Calculated properties

r2SCAN meta-GGA gives RbTi5O8 (20-1) (C2/m, No. 12) (remark: on (20−1), next to Ti) a ΔE‡_diss(H2*, r²SCAN) of 0.23 eV, a dissociative adsorption barrier of gas-phase H2 (r2SCAN) of 0.03 eV, a H2 dissociated-state energy with the fragments next to each other (r2SCAN meta-GGA) of -0.56 eV and a DFT-r2SCAN transition-state energy for bond cleavage in H2 of 0.03 eV.